DFT results

| crystal | observed | functional | mass density [g cm⁻³] | energy above the lowest-energy combination of other phases [meV atom⁻¹] | cohesive energy [eV atom⁻¹] | density of states at the Fermi level [per eV per atom] |
|---|---|---|---|---|---|---|
| TiP-type molybdenum monocarbide | MoC (phase not stated): density = 8.78 g/cm³ (293 K, theoretical, from lattice parameters) | DFT-r2SCAN | 8.57 | 231 | 6.55 | 0.67 |